First-principles data

When Fe<sub>7</sub>SrO<sub>12</sub> (space group #204) is calculated with MACE-MPA-0 (machine-learned potential), the bulk modulus is 155 GPa. When NiPd<sub>3</sub>PtFe<sub>5</sub> (space group #99) is calculated with EAM (force field), the bulk modulus is 174 GPa. We ran SevenNet-0 (machine-learned potential) on Al<sub>6</sub>Ag<sub>2</sub>CoRu (space group #156) (with the lattice vectors of RuCoCu<sub>2</sub>Al<sub>6</sub>) and found that its bulk modulus is 209 GPa. When Ag<sub>3</sub>IrSr<sub>4</sub> (space group #166) is calculated with GGA-PBEsol, the bulk modulus is 40 GPa. When strontium indate (space group #139) is calculated with rev-vdW-DF2, the bulk modulus is 119 GPa. We ran PET-OMat-S (machine-learned potential) on Hg3S2Te (space group Cc) (P1 order) and found that its bulk modulus is 42 GPa. We ran r²SCAN on NiCs<sub>2</sub>F<sub>4</sub> (space group #139) and found that its bulk modulus is 39 GPa. We ran PET-MAD-S 1.6 (machine-learned potential) on Pb<sub>3</sub>CdS<sub>3</sub>Se (space group #47) and found that its bulk modulus is 57 GPa. When yttrium(III) bromide (space group #148) is calculated with LDA, the bulk modulus is 14 GPa. When ZrNi2Ge (space group P63/mmc) is calculated with SevenNet-0 (machine-learned potential), the bulk modulus is 151 GPa. We ran SevenNet-l3i5 (machine-learned potential) on Sn<sub>6</sub>AgPd<sub>2</sub> (space group #12) and found that its bulk modulus is 48 GPa. When ZrPt3 (space group I4/mmm) (on the lattice of ZrAl3) is calculated with r²SCAN, the bulk modulus is 171 GPa. We ran GGA-PBEsol on TaOF<sub>2</sub> (space group #123) and found that its bulk modulus is 153 GPa. We ran PET-OMat-S (machine-learned potential) on Sr2Rh2Pt (space group Immm) and found that its bulk modulus is 79 GPa. When Bi<sub>3</sub>Hg<sub>4</sub>Rb (space group #123) is calculated with SevenNet-l3i5 (machine-learned potential), the bulk modulus is 28 GPa. We ran PET-OMat-S (machine-learned potential) on Co3Ni (space group I4/mmm) and found that its bulk modulus is 175 GPa. When PtReHf<sub>2</sub> (space group #123) is calculated with PET-OMAD-S (machine-learned potential), the bulk modulus is 194 GPa. When VNi3 (space group P63/mmc) is calculated with LDA, the bulk modulus is 264 GPa. When FeAuPdMn (space group I-4m2) is calculated with PET-OMat-S (machine-learned potential), the bulk modulus is 67 GPa. When BiSnGa (space group #107) is calculated with PET-OMAD-S (machine-learned potential), the bulk modulus is 54 GPa. We ran GGA-PBEsol on Hg<sub>3</sub>Cd<sub>3</sub>SSe<sub>5</sub> (space group #156) and found that its bulk modulus is 53 GPa. When cubic perovskite BaMoO3 (space group Pm-3m) is calculated with WC, the bulk modulus is 198 GPa. When AgNiRhW (space group #99) is calculated with PET-OMat-S (machine-learned potential), the bulk modulus is 192 GPa. When MgHg<sub>2</sub>SSe<sub>2</sub> (space group #164) (with the lattice vectors of Cd<sub>2</sub>MgSSe<sub>2</sub>) is calculated with GGA-PBEsol, the bulk modulus is 80 GPa.